First-principles data

WAlS₄ [Cmmm, orthorhombic], [100], [001] shear strain component = +5.4% by MACE-MPA-0 (machine-learned potential) => lowest optical phonon frequency at Γ (imaginary shown as negative) -111.5 1/cm
TiNb₂N₃ [P6₃/mmc, hexagonal] by PBEsol => lowest optical phonon frequency at Γ (imaginary shown as negative) 72.31 1/cm, phonon-limited in-plane resistivity ρab at 300 K 25.93 μΩ·cm, ρph(300 K) along c 24.15 μΩ·cm, λep 0.313, electron mean free path at 300 K 7.428 nm
HgGaSe₂ [R3̄m, rhombohedral] by vdW-DF-C09 => lowest optical phonon frequency at Γ (imaginary shown as negative) 89.23 1/cm
BaIn2 [Imma] by PBEsol => lowest optical phonon frequency at Γ (imaginary shown as negative) 58.89 1/cm
Li2LaAlO4 [I-42m], +2.4% biaxial strain in the (110) plane by r2SCAN => lowest optical phonon frequency at Γ (imaginary shown as negative) 160.2 1/cm, ⟨ε∞⟩ 3.518, isotropically averaged refractive index n(λ → ∞) 1.875
Co2MoSi3 [P-4m2] by HSE06 => lowest optical phonon frequency at Γ (imaginary shown as negative) 208.2 1/cm
Al₃PBiSb [P3m1, trigonal] by PBEsol => lowest optical phonon frequency at Γ (imaginary shown as negative) 26.01 1/cm
BaNi₂As₂ [P3̄m1, trigonal] by PET-OMat-S (machine-learned potential) => lowest optical phonon frequency at Γ (imaginary shown as negative) 74.91 1/cm
Cs₂Ti₂O₅ [C2/m, monoclinic] by r2SCAN+D3(BJ) => lowest optical phonon frequency at Γ (imaginary shown as negative) 50.65 1/cm, ⟨ε∞⟩ 3.619, isotropically averaged refractive index n(λ → ∞) 1.902
Zr₂S₂SeTe [P3m1, trigonal] by r2SCAN+rVV10 => lowest optical phonon frequency at Γ (imaginary shown as negative) 25.09 1/cm
Sc₃NiCu₂ [Cmmm, orthorhombic], -3% biaxial strain parallel to (001) by r2SCAN => lowest optical phonon frequency at Γ (imaginary shown as negative) 59.53 1/cm
Hf2PS2 [R-3m] by rVV10 => lowest optical phonon frequency at Γ (imaginary shown as negative) 71.65 1/cm
hexagonal WC [P6̄m2, hexagonal], ε_[0001] = +1.6%, uniaxial by HSE06 => lowest optical phonon frequency at Γ (imaginary shown as negative) 554.3 1/cm
SrCaPtZn [F4̄3m, cubic] by SG4 => lowest optical phonon frequency at Γ (imaginary shown as negative) 58.67 1/cm
CdZnGe [Cmcm, orthorhombic] by HSE06 (remark: doubtful: it relaxed to a cell whose proportions differ from the given one's by over 8%) => lowest optical phonon frequency at Γ (imaginary shown as negative) -64.55 1/cm
LiTiRhGe [F4̄3m, cubic] by PBEsol => lowest optical phonon frequency at Γ (imaginary shown as negative) 200.3 1/cm, ⟨ε∞⟩ 19.98, isotropically averaged refractive index n(λ → ∞) 4.470, linear birefringence (e-ray index minus o-ray index) 0.000
Cd₃ZnTe₄ [P3m1, trigonal] by PET-OMat-S (machine-learned potential) => lowest optical phonon frequency at Γ (imaginary shown as negative) 25.07 1/cm, κl,avg (300 K) 3.299 W/m-K, in-plane (⊥ c) lattice thermal conductivity at 300 K 3.306 W/m-K, lattice contribution to the c-axis thermal conductivity at 300 K 3.286 W/m-K, direction-averaged lattice contribution to the thermal conductivity at 300 K with every element isotopically pure 3.345 W/m-K
SrCu₂Se₂ [P3̄m1, trigonal] by LDA => lowest optical phonon frequency at Γ (imaginary shown as negative) 41.60 1/cm
Ni7Ag [Fm-3m], on the lattice of Pd7Ag by MACE-MPA-0 (machine-learned potential) => lowest optical phonon frequency at Γ (imaginary shown as negative) -74.18 1/cm
InAlP₂ [P3m1, trigonal], +3% biaxial strain parallel to (0001) by r2SCAN => lowest optical phonon frequency at Γ (imaginary shown as negative) 83.70 1/cm, κl,avg (300 K) 34.60 W/m-K, in-plane (⊥ c) lattice thermal conductivity at 300 K 38.84 W/m-K, lattice contribution to the c-axis thermal conductivity at 300 K 26.11 W/m-K, direction-averaged lattice contribution to the thermal conductivity at 300 K with every element isotopically pure 34.71 W/m-K
InGa₅Al₂P₈ [R3m, rhombohedral] by PET-OMAD-S (machine-learned potential) => lowest optical phonon frequency at Γ (imaginary shown as negative) 34.11 1/cm, κl,avg (300 K) 28.38 W/m-K, in-plane (⊥ c) lattice thermal conductivity at 300 K 34.25 W/m-K, lattice contribution to the c-axis thermal conductivity at 300 K 16.64 W/m-K, direction-averaged lattice contribution to the thermal conductivity at 300 K with every element isotopically pure 29.13 W/m-K
AgGa4AlS8 [P-42m] by PBEsol => lowest optical phonon frequency at Γ (imaginary shown as negative) 50.29 1/cm, ⟨ε∞⟩ 6.377, isotropically averaged refractive index n(λ → ∞) 2.525
BaRhO₆I [P312, trigonal], [112̄0], [0001] shear strain component = +4.5% by PBEsol => lowest optical phonon frequency at Γ (imaginary shown as negative) 70.63 1/cm, ⟨ε∞⟩ 5.648, isotropically averaged refractive index n(λ → ∞) 2.377
AgBSe₂ [C2/m, monoclinic] by r2SCAN => lowest optical phonon frequency at Γ (imaginary shown as negative) 66.04 1/cm